Simulation summary

Within r2SCAN, a La dopant on an Y site in Ba2CaTe4Y (P2/m) (substituted fraction x = 1/4) is found to have a unit-cell parameter a of 8.101 angstrom, a b-axis length of 4.666 angstrom, a unit-cell edge length c of 8.255 angstrom, a mean dopant–neighbour distance over the 6 closest atoms of 3.262 angstrom and a change in cell volume per atom of 1.196 %. Within r2SCAN, a Se dopant on a Te site in GaHgSbTe (R3m) (with 12.5% selenium) is found to have a unit-cell parameter a of 4.441 angstrom, a unit-cell edge length c of 22.19 angstrom, a mean dopant–neighbour distance over the 4 closest atoms of 2.682 angstrom and a change in cell volume per atom of -1.084 %. A Pb dopant on a Si site (site 3 of 5) in Ge3Nb4Si5Ti4 (Pm) (substituted fraction x = 1/10) was studied in r2SCAN, where its unit-cell parameter a equals 8.913 angstrom, its b-axis length equals 3.607 angstrom, its unit-cell edge length c equals 9.006 angstrom, its mean dopant–neighbour distance over the 12 closest atoms equals 2.950 angstrom and its change in cell volume per atom equals 3.137 %. Within r2SCAN, C2Ti3Zr (P-3m1) is found to have a unit-cell parameter a of 6.244 angstrom and a unit-cell edge length c of 5.095 angstrom.